1. K2ZrGe2O7 (C2/c, #15), Nb substitutional on Zr (NbZr): r2SCAN with HSE06 band edges E_ZPL (hole capture, initial charge 0) 4.34 eV, Franck-Condon shift d_FC for capture of a hole by a center of charge 0 0.96 eV, mean energy of the phonons coupled to hole capture by a centre of charge 0 84 meV, S (Huang–Rhys, lower bound) for h⁺ capture at q = 0 11.4, classical barrier for nonradiative hole capture in charge state 0 2.96 eV, emission peak energy for radiative hole capture in charge state 0 3.37 eV
2. α-quartz GeO2 (P3121, #152), Y–P complex (YGe–PGe): HSE06 hybrid DFT (remark: the host may rearrange around P_Ge(-1); Y_Ge can rearrange into a lower defect) E_bind for E_F at the CBM (energy released on pairing) 0.97 eV
3. 2H-WS2: r2SCAN + spin-orbit coupling (remark: The undoped crystal's own electrons and holes change the coefficient by 10 μV/K or more up to 10¹⁸ per cm³ at 900 K, and the second set's often at heavier doping and lower temperature too. Those values hang on the gap, and on giving electrons and holes the same relaxation time. r2SCAN usually makes a gap too narrow. HSE06 gives these bands a gap of 1.60 eV) undoped Seebeck coefficient at 600 K -107 μV/K
4. Al5As3S3 (Pmm2): r2SCAN meta-GGA (remark: signs depend on the cell's orientation) Pockels tensor component r51 -1.22 pm/V, Pockels tensor component r23 1.17 pm/V, Pockels tensor component r42 1.04 pm/V, Pockels tensor component r13 -0.96 pm/V, Pockels tensor component r33 -0.35 pm/V
5. Ni2VS3 (P21/m, #11): r2SCAN + spin-orbit coupling magnetocrystalline anisotropy energy per unit volume 0.28 MJ/m³, magnetocrystalline energy 0.057 meV per magnetic atom
6. 1L-PbI2 contacted by Pt (100): r2SCAN+rVV10 with HSE06 band edges (remark: the sheet didn't stay whole; this method failed a lab check: a barrier's change between two contacts, against spectra) φ_Bn 1.047 eV
7. LaAuSnTe3 (Cmcm, #63), 197Au Mössbauer spectrum: r2SCAN+rVV10 gold quadrupole splitting Δ 0.48 mm/s, electric field gradient (EFG) V_zz at gold nuclei 4.26 ×10²¹ V/m², η_Q(Au) 0.66
8. VCo7 (P-6m2): r2SCAN meta-GGA Pugh ratio (K/G) 2.13
9. NiPtAg2 (P4mm, #99): r2SCAN + spin-orbit coupling orbital moment of Pt for c-axis magnetisation 0.100 μ_B, m_orb(Ni) for M ∥ [110] 0.049 μ_B
10. γ-LiBO2, B vacancy defect (VB): HSE06 hybrid DFT (+/−) level relative to the valence band maximum 2.28 eV, (+/−) level's depth below the conduction band minimum 6.93 eV
11. Cr2MnAuN (Pmm2, #25): r2SCAN meta-GGA electric field gradient (EFG) V_zz at gold nuclei -5.34 ×10²¹ V/m², η_Q(Au) 0.98
12. Cu2NiSe4 (P-1, #2): r2SCAN + spin-orbit coupling Ni orbital moment for magnetization along [1 −0.71 0.92] 0.041 μ_B, Ni orbital moment for magnetization along [−0.96 1 0.78] 0.039 μ_B
13. Tb5Au2Sb (I4/mcm, #140), 197Au Mössbauer spectrum: r2SCAN meta-GGA gold quadrupole splitting Δ -1.76 mm/s, electric field gradient (EFG) V_zz at gold nuclei -15.0 ×10²¹ V/m², η_Q(Au) 0.81
14. As2O5 (P212121, #19), Mn substitutional on As (MnAs), 4a site at x = 0.12, y = 0.03, z = 0.28, in equilibrium with the competing phases the host would decompose into: r2SCAN with HSE06 band edges ΔE_f(q = +2) with the Fermi energy at the VBM 0.23 eV, ΔE_f(q = +1) with the Fermi energy at the VBM 0.84 eV
15. K2NaBP2 (C2/m, #12), at 300 kelvin: r2SCAN+rVV10 median phonon MFP for thermal transport 7.8 nm, median lifetime of the phonons responsible for heat conduction 3.6 ps
16. Hf2FeRu (P4/mmm, #123): r2SCAN + spin-orbit coupling orbital moment of Hf for c-axis magnetisation -0.010 μ_B, m_orb(Hf) for M ∥ a -0.014 μ_B, m_orb(Fe) for M ∥ a 0.013 μ_B
17. V3Co2Pt2 (Cmmm, #65): r2SCAN meta-GGA resistivity × MFP, worst axis 30.3 ×10⁻¹⁶ Ω m², current spin polarization -17 %
18. Ta6CoRh5 (Immm, #71): r2SCAN + spin-orbit coupling magnetocrystalline anisotropy energy per unit volume 0.15 MJ/m³, magnetocrystalline energy 0.17 meV per magnetic atom
19. FeCo14Ni (Amm2): r2SCAN + spin-orbit coupling magnetocrystalline anisotropy energy per unit volume 0.0036 MJ/m³, magnetocrystalline energy 0.0002 meV per magnetic atom
20. Rh (001) on top of YAlO3 (010): r2SCAN+rVV10 with HSE06 band edges φ_Bn 3.76 eV
21. Cu3AuSn (P213, #198), 197Au Mössbauer spectrum: r2SCAN meta-GGA gold quadrupole splitting Δ -0.17 mm/s, electric field gradient (EFG) V_zz at gold nuclei -1.64 ×10²¹ V/m², η_Q(Au) 0.00
22. ErRe2 (P63/mmc, #194): r2SCAN meta-GGA C* 5
23. 24R-SiC: r2SCAN meta-GGA Frohlich constant for electrons 0.465, hole Fröhlich coupling constant 0.648, binding energy E_pol of a hole polaron 79 meV, polaron mass for holes 1.6 m0
24. BaRh(SO4)2 (P-1, #2): r2SCAN shifted to the HSE06 gap index of refraction at 589 nm along a principal axis tilted 19° from a 1.73
25. T′-La4Ni3O8, La vacancy migration, ion charge: 3, path: the easiest that leads in all three directions: r2SCAN+U on a learned potential's paths migration barrier E_m for 3D percolation 4.71 eV
26. ZnNi4O5 (Immm, #71): r2SCAN meta-GGA T_CW -398 K
27. LaIr2Ge2 (I4/mmm, #139): r2SCAN meta-GGA electric field gradient (EFG) V_zz at iridium nuclei -6.70 ×10²¹ V/m², η_Q(Ir) 0.00
28. CaAu2(SO4)4 (C2/m, #12): r2SCAN meta-GGA 1D u_rms(Ca) at 298 K 0.107 Å, 1D u_rms(Au) at 298 K 0.095 Å, 1D u_rms(S) at 298 K 0.100 Å, 1D u_rms(O) at 298 K 0.122 Å
29. Ca2SnN (P21/m, #11): r2SCAN meta-GGA E_form -0.82 eV atom⁻¹
30. HgAlCl4 (P-1, #2): r2SCAN+rVV10 electric field gradient (EFG) V_zz at mercury nuclei -39.0 ×10²¹ V/m², η_Q(Hg) 0.26, magnitude of the Hg quadrupole coupling constant 365 MHz, highest nuclear quadrupole resonance frequency of mercury 184 MHz
31. Ba3Pt2Bi3 (Cmcm): r2SCAN+rVV10 electric field gradient (EFG) V_zz at platinum nuclei 9.48 ×10²¹ V/m², η_Q(Pt) 0.42
32. Cs3CrH6 (Fm-3m, #225): r2SCAN + spin-orbit coupling magnetocrystalline anisotropy energy per unit volume -0.013 MJ/m³, magnetocrystalline energy -0.016 meV per magnetic atom